First-principles data

transition-state theory with Eckart tunneling on PBE0-D3(BJ)//ωB97X-D3(BJ) run on the gas-phase oxidative addition Rh(acac)(CO) + NH3 → RhH(acac)(NH2)(CO), acac: acetylacetonate (remark: the same calculation in ωB97M-V missed its lab check on rates; may be far slower at low pressure; the pair may be trapped as a complex) finished: log10 of the bimolecular rate constant in cm³/(molecule·s) at 100 °C (high-pressure limit) = -13.4, log10 of the bimolecular rate constant in cm³/(molecule·s) at 200 °C (high-pressure limit) = -13.5, log10 of the bimolecular rate constant in cm³/(molecule·s) at 300 °C (high-pressure limit) = -13.4, log10 of the bimolecular rate constant in cm³/(molecule·s) at 400 °C (high-pressure limit) = -13.4
transition-state theory with Eckart tunneling on r²SCAN-D4//ωB97X-D3(BJ) run on bimolecular gas-phase exchange Ir(CH2CHCH2)(CO)3 + SiH2Cl2 → IrCl(CO)3 + SiH2ClCH2CHCH2 (remark: not checked against measurements; part of the path wasn't followed, so the barrier may be higher) finished: log10 of the bimolecular rate constant in cm³/(molecule·s) at 100 °C (high-pressure limit) = -31.8, log10 of the bimolecular rate constant in cm³/(molecule·s) at 200 °C (high-pressure limit) = -28.3, log10 of the bimolecular rate constant in cm³/(molecule·s) at 300 °C (high-pressure limit) = -26.0, log10 of the bimolecular rate constant in cm³/(molecule·s) at 400 °C (high-pressure limit) = -24.4
transition-state theory with Eckart tunneling on CCSD(T)//ωB97X-D3(BJ) run on gas-phase abstraction pathway from RhCl(CO)2 + CH3 to Rh(CO)2 + CH3Cl (remark: not checked against measurements; the pair may be trapped as a complex; its basis overbinds saddles with such heavy atoms, so the barrier is probably too low) finished: log10 of the bimolecular rate constant in cm³/(molecule·s) at 100 °C (high-pressure limit) = -18.5, log10 of the bimolecular rate constant in cm³/(molecule·s) at 200 °C (high-pressure limit) = -17.5, log10 of the bimolecular rate constant in cm³/(molecule·s) at 300 °C (high-pressure limit) = -16.7, log10 of the bimolecular rate constant in cm³/(molecule·s) at 400 °C (high-pressure limit) = -16.2
transition-state theory with Eckart tunneling on PBE0-D3(BJ)//ωB97X-D3(BJ) run on gas-phase reaction of RhCl(CO)2 with (CH3)2NNH2 to form Rh(CH3N(CH3)NH)(CO)2 by proton transfer and HCl elimination (remark: the same calculation in ωB97M-V missed its lab check on rates; overstated, as the saddle lies below the reactants; the pair may be trapped as a complex) finished: log10 of the bimolecular rate constant in cm³/(molecule·s) at 100 °C (high-pressure limit) = -10.0, log10 of the bimolecular rate constant in cm³/(molecule·s) at 200 °C (high-pressure limit) = -10.9, log10 of the bimolecular rate constant in cm³/(molecule·s) at 300 °C (high-pressure limit) = -11.8, log10 of the bimolecular rate constant in cm³/(molecule·s) at 400 °C (high-pressure limit) = -12.4
transition-state theory with Eckart tunneling on PBE0-D3(BJ)//ωB97X-D3(BJ) run on gas-phase protolysis WH2Cp2 + HCOOH → WH2(HCOO)Cp + CpH (remark: the same calculation in ωB97M-V missed its lab check on rates) finished: log10 of the bimolecular rate constant in cm³/(molecule·s) at 100 °C (high-pressure limit) = -32.9, log10 of the bimolecular rate constant in cm³/(molecule·s) at 200 °C (high-pressure limit) = -29.0, log10 of the bimolecular rate constant in cm³/(molecule·s) at 300 °C (high-pressure limit) = -26.5, log10 of the bimolecular rate constant in cm³/(molecule·s) at 400 °C (high-pressure limit) = -24.6
transition-state theory with Eckart tunneling on ωB97M-V//ωB97X-D3(BJ) run on gas-phase abstraction pathway from TaI5 + CH3 to TaI4 + CH3I (remark: not checked against measurements; strong spin-orbit coupling is left out) finished: log10 of the bimolecular rate constant in cm³/(molecule·s) at 100 °C (high-pressure limit) = -14.0, log10 of the bimolecular rate constant in cm³/(molecule·s) at 200 °C (high-pressure limit) = -13.6, log10 of the bimolecular rate constant in cm³/(molecule·s) at 300 °C (high-pressure limit) = -13.4, log10 of the bimolecular rate constant in cm³/(molecule·s) at 400 °C (high-pressure limit) = -13.2
transition-state theory with Eckart tunneling on ωB97M-V//ωB97X-D3(BJ) (ωB97X-V for some structures) run on gas-phase reaction WCl5 + Si(NH2)4 → W(NHSi(NH2)3)Cl4 + HCl, second reactant: a molecular model of an amino group; surface modeled: silicon nitride (remark: not checked against measurements; another of the model's groups binds in the highest saddle, which may lie too low; a far lower saddle may exist; overstated, as the saddle lies below the reactants; strong spin-orbit coupling is left out) finished: log10 of the bimolecular rate constant in cm³/(molecule·s) at 100 °C (high-pressure limit) = -13.2, log10 of the bimolecular rate constant in cm³/(molecule·s) at 200 °C (high-pressure limit) = -13.7, log10 of the bimolecular rate constant in cm³/(molecule·s) at 300 °C (high-pressure limit) = -14.1, log10 of the bimolecular rate constant in cm³/(molecule·s) at 400 °C (high-pressure limit) = -14.3
transition-state theory with Eckart tunneling on PBE0-D3(BJ)//ωB97X-D3(BJ) run on the gas-phase protolysis MoH2Cp2 + CH3OH → MoH2(CH3O)Cp + CpH (remark: the same calculation in ωB97M-V missed its lab check on rates) finished: log10 of the bimolecular rate constant in cm³/(molecule·s) at 100 °C (high-pressure limit) = -36.3, log10 of the bimolecular rate constant in cm³/(molecule·s) at 200 °C (high-pressure limit) = -31.7, log10 of the bimolecular rate constant in cm³/(molecule·s) at 300 °C (high-pressure limit) = -28.7, log10 of the bimolecular rate constant in cm³/(molecule·s) at 400 °C (high-pressure limit) = -26.5